Simulation summary

4H-SiC, As–H complex (As_Si–Hᵢ), 4H polytype, charge +1, spin 1/2, on the quasi-cubic site of Si, about Cs symmetry, nucleus: H with 1 C at 1.13 Å, part of the defect, 3.51 Å from the atom with the most spin / r2SCAN on HSE06 geometries (remark: this charge is never the stable one) / ¹H isotropic hyperfine coupling constant 293 MHz / axial component b of the ¹H hyperfine tensor (with A∥ = a + 2b) 2.09 MHz / Voronoi spin population of the atom 0.118 electrons